Simulation summary

[r2SCAN molecular dynamics] InGaZnO4, recoiling O atom, layered, Ga/Zn-ordered structure, axes b < a < c, bonded to 3 In and 1 Zn, 182-atom cell at 0 K, kicked along [0.04 1 0.49], 31° from pointing at a bonded neighbour, on a line that passes 1.1 Å from the O atom 2.6 Å ahead, one trajectory after a recoil of 20.6 eV: number of vacant Ga sites left = 0.00, number of vacant In sites left = 0.00, number of vacant O sites left = 1, number of vacant Zn sites left = 0.00, number of atoms left out of place (interstitial, shifted or on another element's site) = 1, number of atoms that took a like atom's site = 0.00
[DFT (PBEsol)] α-cristobalite SiO2(101) with 4.9 single silanols per nm², band of the antisymmetric deformation of CH3 bonded to N (mixed with the umbrella of CH3 bonded to N; 12 modes per cell) at the reacting site after the step La-O-H* + Hf(NMe2)4 → La-O-Hf(NMe2)3* + HNMe2 (earlier: LaCp3 binds at O-H and loses Cp as CpH, then H2O replaces the grafted group's Cp with OH, releasing CpH (twice)), 1.6 nm² cell (remark: not checked against measurements; another conformer than in r2SCAN+rVV10; other bonds also changed, which the equation doesn't show; the product may have lower forms; rough, from few k-points): infrared intensity (per cell, summed over both in-plane directions) = 62 km/mol
[DFT (r2SCAN)] niobium monoarsenide (NbAs) (I41md, No. 109), unsupported 2.95-nm-thick nanosheet with (001) faces, made, 20 atomic layers, unlike faces with the top one Nb-terminated, with 8.3 F atoms/nm² adsorbed in an ordered layer on the top face: relaxed interlayer spacing (layers 1 and 2 from the top) = 1.009 Å, relaxed interlayer spacing (layers 2 and 3 from the top) = 1.952 Å, relaxed interlayer spacing (layers 3 and 4 from the top) = 0.982 Å
[rev-vdW-DF2] CNH2 adsorbed on Pt(111): net Bader charge on the adsorbate = 0.07 e, work function change on adsorption (one adsorbate per 1.29 nm²) = -0.80 eV, highest harmonic wavenumber of the adsorbate = 3537 cm-1
[DFT (r2SCAN)] magnesium aluminium oxide (MgAl2O4) (Fd-3m, No. 227), spinel structure, in tension along [110], other stresses relaxed (remark: past the first instability in r2SCAN): strain energy (at 17.5% tensile strain) = 161.4 meV/atom, strain energy (at 20% tensile strain) = 195.5 meV/atom, strain energy (at 22.5% tensile strain) = 231.4 meV/atom, strain energy (at 25% tensile strain) = 268.8 meV/atom, strain energy (at 27.5% tensile strain) = 307.4 meV/atom, strain energy (at 30% tensile strain) = 346.7 meV/atom
[LAK on r2SCAN geometries] a-InGaZnO (In:Ga:Zn = 2:1:1), H atom (neighbours Zn at 1.66 Å (which has 3 O), In at 1.82 Å (4 O); nearest O at 2.37 and 2.72 Å) at an O vacancy with one H 3.4 Å away (charge -1; as H on metal; the missing O was bonded to 3 In and 1 Zn; the metals nearest to the vacant site are Ga at 1.6 Å, In at 1.7 Å, In at 2.4 Å, Zn at 3.0 Å and In at 3.6 Å) (remark: such values missed their lab check, which had only other elements; a learned potential made the glass; metals trap two of the electrons, and in HSE06 such forms are almost never as stable as charge +1): quadrupole coupling C_Q of ²H = 0.064 MHz, field-gradient asymmetry η = 0.45
[r2SCAN-D4//ωB97X-D3(BJ)] the gas-phase ligand exchange Mo(N(CH3)2)4 + Si2H6 → MoH(N(CH3)2)3 + CH3N(CH3)SiH2SiH3 (remark: not checked against measurements; the saddle lies below the separated products): activation enthalpy at 298 K (from separated reactants, singlet path) = 15.6 kJ/mol
[DFT (r2SCAN)] m-hafnium(IV) oxide, Ba_Hf–Va_O complex, on the O site with 3 Hf neighbours at a mean 2.08 Å, net spin 0 μB at charge -2 and 1 μB at charge -3 (remark: a lower electronic state was found; one charge would lose its carrier to a band; from an extrapolated curve; such barriers missed their lab check, and real ones can be far lower): Marcus capture barrier (electron capture at charge -2) = 0.27 eV
[harmonic transition-state theory on r2SCAN+rVV10//rev-vdW-DF2] SiCl4* → SiCl3* + Cl*, Co/Si-terminated CoSi(100), 2.6 acac nm⁻² precoverage, 1.56 nm² cell, acac: acetylacetonate (remark: the same calculation in rev-vdW-DF2 missed its lab check on clean surfaces' barriers; the slab's lower magnetic state isn't used; may be too fast, as any rise to the separated fragments isn't counted): log10 of the forward rate constant in s⁻¹ (200 °C) = -5.2, log10 of the forward rate constant in s⁻¹ (300 °C) = -2.0, log10 of the forward rate constant in s⁻¹ (400 °C) = 0.2, log10 of the reaction probability per collision from the gas (300 °C, if the layer doesn't block it) = -14.2
[DFT (r2SCAN)] titanium(III) nitride (TiN) (Fm-3m, No. 225), unsupported 5.08-nm-thick nanosheet with (100) faces, made, 24 atomic layers, 300 K, current along [011], by projection on atomic spheres: share of the ballistic conductance (layer 1 from the top, Ti/N) = 3.9 %, share of the ballistic conductance (layer 2 from the top, Ti/N) = 4.5 %, share of the ballistic conductance (layer 3 from the top, Ti/N) = 4.0 %, share of the ballistic conductance (layer 4 from the top, Ti/N) = 4.1 %, share of the ballistic conductance (layer 5 from the top, Ti/N) = 4.2 %, share of the ballistic conductance (layer 6 from the top, Ti/N) = 4.1 %
[LAK on r2SCAN geometries] amorphous oxide of In and Zn in the atomic ratio 2:1, In atom (neighbours O at 2.02, 2.04, 2.29, 2.30 and 2.31 Å; nearest metal Zn at 3.11 Å; 5.12 Å from the defect) at an O vacancy with one H 2.7 Å away (charge 0; as H on metal; the missing O was bonded to 3 In; the metals nearest to the vacant site are In at 1.7 Å, Zn at 2.4 Å, In at 2.5 Å, Zn at 2.5 Å and Zn at 3.2 Å) (remark: a learned potential made the glass; the structure isn't a minimum in HSE06; it may ionize in a larger cell; this form is never the stable one in HSE06): net s spin on the atom (in its PAW sphere) = 0.001 electrons, net p spin on the atom (in its PAW sphere) = 0.000 electrons, net d spin on the atom (in its PAW sphere) = 0.000 electrons
[harmonic transition-state theory on rev-vdW-DF2] reaction Ru(cyclo[CH2CHCHCHCHCH])* → Ru* + cyclo[CH2CHCHCHCHCH]* on Ru(0001) precovered with 3.9 CO per nm², 1.02 nm² cell (remark: this method missed its lab check on clean surfaces' barriers; DFT didn't follow the whole path): log10 of the forward rate constant in s⁻¹ (200 °C) = 4.1, log10 of the forward rate constant in s⁻¹ (300 °C) = 5.4, log10 of the forward rate constant in s⁻¹ (400 °C) = 6.3, log10 of the backward rate constant in s⁻¹ (300 °C, per site at unit coverages) = 1.7
[rev-vdW-DF2] SiH3Cl coadsorbed with a pre-existing acetylacetonate adlayer (1.9 acac per nm²) on a Ni/Si-terminated NiSi(111) slab, 1.54 nm² cell, acac: acetylacetonate: net Bader charge on the adsorbate = -0.04 e, work function change on adsorption = 0.14 eV, highest harmonic wavenumber of the adsorbate = 2192 cm-1
[one-shot HSE06 on r2SCAN+rVV10 orbitals and geometries] a free-standing (101) film of 6 cation layers cut from anatase (I41/amd) TiO2, 2×1 cell, bare, doped with 2 Sm for Ti and 1 O vacancy per 39 Å² cell, dopants in the middle layers (remark: not checked against measurements): solution energy (taking up bixbyite Sm2O3 and giving off rutile TiO2) = 0.986 eV per Sm
[r2SCAN+rVV10] a shorted capacitor of wurtzite Al0.67Sc0.33N (0001) between Ti-ended TiN(111) electrodes, 8 cation planes thick, ordered alloy with zigzag chains of the rarer cation, rock-salt TiN strained to fit the film, abrupt single-domain model, with Ru in place of the metal of the electrode's first plane at its top interface, polarized away from the top interface, planes counted from the interface that the polarization points away from (remark: not checked against measurements; the electrode is strained by up to 5.6%; an electrode reconstructed): out-of-plane polar cation-anion offset in cation plane 1 = 0.47 Å, out-of-plane polar cation-anion offset in cation plane 2 = 0.51 Å, out-of-plane polar cation-anion offset in cation plane 3 = 0.51 Å, out-of-plane polar cation-anion offset in cation plane 4 = 0.50 Å, out-of-plane polar cation-anion offset in cation plane 5 = 0.50 Å, out-of-plane polar cation-anion offset in cation plane 6 = 0.50 Å
[RPBE on r2SCAN geometries] amorphous Ti42Si8N50 with one Ti atom replaced by Li, mean over sites (remark: not checked against measurements; a learned potential made the glass; sites were chosen for an easy hop of the host's atom): barrier to hop into a neighbouring Ti vacancy = 0.15 eV
[B3LYP-D4/C-PCM with no outer waters] aqueous [Mn(C3H2O4)2(H2O)2]²⁻ ion, octahedral, sextet, ligand bound by 4 carboxyl O; ligand, in any protonation state: malonate: highest harmonic wavenumber = 3837 cm-1
[r2SCAN ΔSCF] amorphous In-Ga-Zn oxide (In:Ga:Zn = 10:1:1), O atom (neighbours Zn at 1.92 Å (which has 5 O), In at 2.08 Å (5 O), In at 2.33 Å (6 O), In at 2.34 Å (3 O); 3.54 Å from the defect) at an O vacancy with one H 2.1 Å away (charge -1; as H on metal; the missing O was bonded to 3 In and 1 Zn; the metals nearest to the vacant site are In at 1.6 Å, In at 1.8 Å, Zn at 2.4 Å, In at 2.8 Å and In at 3.5 Å) (remark: not checked against measurements; a learned potential made the glass; it may ionize in a larger cell; metals trap two of the electrons, and in HSE06 such forms are almost never as stable as charge +1; without the cell's charged background, about 0.2 eV higher per unit of positive charge): core-level O 1s binding-energy shift (relative to its element's mean in the defect-free film) = -0.39 eV
[r2SCAN ΔSCF on r2SCAN+rVV10 geometries] bare Cu(111) surface, C atom (bonded to 2 H, N and C; one of 2 alike) of intact adsorbed trimethyl(pyrrolidino)silane, coverage 0.67 per nm² (remark: its lab check passed, but had no case like this): core-level C 1s binding energy (from the Fermi level, calibrated to one measured line) = 285.41 eV
[PBEsol on HSE06 geometries] α-aluminum(III) oxide, Ca_Al–H_i complex, charge +1, spin 1/2, about C1 symmetry, nucleus: Ca with 7 O at 2.08 to 2.89 Å and 1 H at 2.15 Å, part of the defect, 3.99 Å from the atom with the most spin (remark: the isotropic part lacks core polarization): isotropic ⁴³Ca hyperfine coupling a = -9.44 MHz, axial ⁴³Ca hyperfine coupling b (A∥ = a + 2b) = -3.87 MHz
[ωB97M-V//ωB97X-D3(BJ)] gas-phase dissociative ionization e⁻ + S(OEt)2 → S(OEt) + OEt⁺ (rearranged) + 2 e⁻ (remark: not checked against measurements): thermochemical threshold energy at 0 K = 8.96 eV
[PBEsol on HSE06 geometries] m-zirconium(IV) oxide, Ir_Zr, charge -2, spin 1/2, about C1 symmetry, nucleus: Zr with 7 O at 2.03 to 2.29 Å, 3.81 Å from the atom with the most spin (remark: not checked against measurements; this charge is never the stable one): quadrupole coupling eQVzz/h of ⁹¹Zr = -25.4 MHz
[RPBE] diffusion of the pair of substitutional Cl and a vacancy on Rh sites along the Σ5 (310)[001] symmetric tilt grain boundary in CsCl-type RhAl (remark: not checked against measurements): migration barrier (along [001]) = 1.91 eV, migration barrier (along [1-30]) = 4.11 eV, migration barrier in the easiest direction minus the bulk's = -1.47 eV, migration barrier in the easiest direction minus the bulk's, plus the segregation energy = -3.40 eV
[DFT (r2SCAN)] a-InGaZnO (In:Ga:Zn = 1:4:1), O atom (bonded to 3 Ga; 3.00 Å from the defect) at an O vacancy (charge +2; the missing O was bonded to 2 In and 1 Ga; nearest metals In at 2.3 Å, Ga at 2.7 Å, In at 2.8 Å, Ga at 3.1 Å and Ga at 3.3 Å) (remark: not checked against measurements; a learned potential made the glass; without the cell's charged background, about 0.2 eV higher per unit of positive charge; with the core hole its sign may differ): initial-state O 1s binding-energy shift (relative to its element's mean in the defect-free film) = 0.47 eV, initial-state O 1s binding-energy shift (relative to the same atom without the defect) = 0.12 eV